- SbBS (space group R-3m): r²SCAN+rVV10 mass per unit volume 5.156 g/cm^3, ⟨d<sub>NN</sub>⟩ 2.377 Å, a 3.397 Å, c lattice constant 31.83 Å, average distance from the S site to its 3 nearest neighbors 2.583 Å
- Mo2W2S5Te3 (space group P3m1): r²SCAN+D3(BJ) mass per unit volume 7.494 g/cm^3, ⟨d<sub>NN</sub>⟩ 2.490 Å, a 3.295 Å, c lattice constant 25.98 Å, mean first-shell distance ⟨R⟩ for the W site 2.429 Å
- C<sub>2</sub>Si<sub>5</sub> (space group R3m): GGA-PBEsol mass per unit volume 2.932 g/cm^3, ⟨d<sub>NN</sub>⟩ 2.025 Å, a 3.087 Å, c lattice constant 67.70 Å, average distance from the C site to its 4 nearest neighbors 1.858 Å
- Nb<sub>3</sub>Mo<sub>3</sub>Ni<sub>2</sub> (space group P4mm): r²SCAN mass per unit volume 9.281 g/cm^3, ⟨d<sub>NN</sub>⟩ 2.639 Å, a 4.340 Å, c lattice constant 6.497 Å, average distance from the Nb site to its 12 nearest neighbors 2.872 Å
- HfPt<sub>2</sub>S<sub>6</sub> (space group C2/m): r²SCAN+D3(BJ) mass per unit volume 6.798 g/cm^3, ⟨d<sub>NN</sub>⟩ 2.407 Å, a 12.79 Å, lattice constant b 3.563 Å, c lattice constant 8.601 Å, lattice angle β of the conventional cell 108.5 deg
- Sr<sub>3</sub>CdSb<sub>2</sub>O<sub>9</sub> (space group P-3m1): HSE mass per unit volume 6.146 g/cm^3, ⟨d<sub>NN</sub>⟩ 2.150 Å, a 5.764 Å, c lattice constant 7.163 Å, average distance from the Cd site to its 6 nearest neighbors 2.195 Å
- Sc<sub>2</sub>Ni<sub>3</sub>Cu<sub>3</sub> (space group R32): r²SCAN mass per unit volume 7.040 g/cm^3, ⟨d<sub>NN</sub>⟩ 2.470 Å, a 7.076 Å, c lattice constant 7.450 Å, average distance from the Sc site to its 12 nearest neighbors 2.704 Å
- CsSnBiBr<sub>6</sub> (space group P-31m): HSE mass per unit volume 3.977 g/cm^3, ⟨d<sub>NN</sub>⟩ 3.000 Å, a 7.707 Å, c lattice constant 15.26 Å
- CdSc<sub>4</sub>Ir<sub>2</sub> (space group R-3m): r²SCAN mass per unit volume 8.123 g/cm^3, ⟨d<sub>NN</sub>⟩ 2.732 Å, a 4.654 Å, c lattice constant 22.12 Å, average distance from the Cd site to its 14 nearest neighbors 3.050 Å
- body-centered cubic silver(I) phosphate, +1.6% uniaxial strain along [001]: HSE mass per unit volume 6.226 g/cm^3, ⟨d<sub>NN</sub>⟩ 1.860 Å, smallest first-neighbour distance of oxygen 1.546 Å, longest O–X distance (X = first-shell neighbor) 1.546 Å, mean strain normal to the load axis -0.600 %; vs measured: unstrained Ag3PO4 (P-43n): density = 6.37 g/cm³
- NbNiSi3 (space group Cmmm): r²SCAN mass per unit volume 5.503 g/cm^3, ⟨d<sub>NN</sub>⟩ 2.276 Å, a 3.826 Å, lattice constant b 20.21 Å, c lattice constant 3.683 Å, average distance from the Nb site to its 14 nearest neighbors 2.926 Å
- CrCoFe<sub>6</sub>Pt<sub>2</sub>Ni<sub>6</sub> (space group Cm): GGA-PBEsol (remark: doubtful) mass per unit volume 10.81 g/cm^3, ⟨d<sub>NN</sub>⟩ 2.483 Å, a 10.12 Å, lattice constant b 5.040 Å, c lattice constant 8.734 Å, lattice angle β of the conventional cell 125.0 deg
- Ba<sub>2</sub>MgZnN (space group P4/mmm): r²SCAN mass per unit volume 4.555 g/cm^3, ⟨d<sub>NN</sub>⟩ 2.692 Å, a 5.786 Å, c lattice constant 4.121 Å, average distance from the Mg site to its 2 nearest neighbors 2.060 Å
- Al<sub>5</sub>P<sub>2</sub>AsSb<sub>2</sub> (space group Cm): HSE mass per unit volume 3.546 g/cm^3, ⟨d<sub>NN</sub>⟩ 2.446 Å, a 7.071 Å, lattice constant b 20.46 Å, c lattice constant 7.066 Å, lattice angle β of the conventional cell 109.2 deg
- chromium mononitride (space group P-6m2): r²SCAN mass per unit volume 6.856 g/cm^3, ⟨d<sub>NN</sub>⟩ 2.013 Å, a 2.671 Å, c lattice constant 2.588 Å, closest interatomic contact involving chromium 2.013 Å; vs measured: CrN (cubic, Fm-3m): density = 6.14 g/cm³ (theoretical density)
- LiPd2 (space group Fd-3m): GGA-PBEsol mass per unit volume 7.532 g/cm^3, ⟨d<sub>NN</sub>⟩ 2.726 Å, a 7.291 Å, average distance from the Pd site to its 6 nearest neighbors 2.578 Å